## orthorhombic Cl5CsNiRb (No. 44)
DFT-HSE06 results
calculated band gap: 1.78 eV

## cubic CuO4Rh2 (No. 227), S_O center, on 1 of 16 sublattice sites
DFT-PBEsol results
remark: doubtful: the cells may be in different spin or electronic states, so their differences needn't come from the stated change
substitution energy: 0.89 eV

## tetragonal ordered TaW0.5Mo0.5 (No. 123), (110) surface, 9.1 Å thick
EAM (force field) results
surface energy: 2.18 J/m²

## MgGaAlO4 (C2/m), Ge substituting for Ga, 1 in 6
revPBE0 results
calculated widest gap near the Fermi level: 3.270 eV
calculated gap between filled and empty levels: 1.784 eV
net spin moment of the cell: 1 μB
largest spin moment on one atom: 0.241 μB

## orthorhombic ordered In0.25Ga0.75Sb (No. 25), In_Ga⁰ center (site 1 of 2), periodic cell with 32 atoms
DFT-HSE06 results
calculated widest gap near the Fermi level: 0.529 eV
calculated gap between filled and empty levels: 0.529 eV
experiment: undoped In0.25Ga0.75Sb (alloy, F-43m): band gap 0.5 eV (polycrystal, 300 K, electrical and optical)

## orthorhombic AlAsGaN (No. 17)
r²SCAN+rVV10 results
density of states within about 0.2 eV of the Fermi level: 0.147 states/eV per atom

## rhombohedral nickel selenide (No. 166), two-dimensional structure, layer count 4
DFT (LDA) results
density of states within about 0.2 eV of the Fermi level: 0.756 states/eV per atom

## monoclinic Ge2Pt4Sr3 (No. 12), K_Sr center (12-fold site), on 1 of 9 sublattice sites
DFT-PBEsol results
density of states within about 0.4 eV of the Fermi level: 0.425 states/eV per atom

## antiferroelectric sodium cyanide (No. 59)
DFT-r2SCAN results
volume: 15.6 Å³ per atom

## PdNi3GeSi3 (Pm), neutral Pd vacancy, 32-atom cell, from the pure elements
MACE-MPA-0 (machine-learned potential) results
defect formation energy: 1.87 eV

## GaAl2PAs2 (Immm), (001) surface, 17.0 Å film
DFT-HSE06 results
density of states within about 0.2 eV of the Fermi level: 0.230 states/eV per atom

## trigonal C4Mo2SiTi (No. 156)
PET-OMAD-S (machine-learned potential) results
remark: doubtful: it relaxed to a cell whose proportions differ from the given one's by over 8%
elastic constant C44: 38.07 GPa
Poisson's ratio (Hill average): 0.371
longitudinal speed of sound in a polycrystal: 7.234 km/s
transverse speed of sound in a polycrystal: 3.276 km/s
elastic Debye temperature: 479.6 K